Calculated properties

Calculations on rhombohedral Cs2ZnGeCl6 (space group No. 160) with DFT (r2SCAN) yield an ε∞ of 2.68.
With hybrid DFT (HSE06), we obtain for cubic Cs6OSe2 (space group No. 225) a calculated min. direct gap of 2.84 eV.
Calculations on cubic MgCuIn (space group No. 216) with r2SCAN, from the optical spectrum yield an intraband plasma energy ħω_p of 8.10 eV.
With r2SCAN+rVV10, we obtain for triclinic KNb2Cl11 (space group No. 2) a magnetization M of 0.00 μB per atom.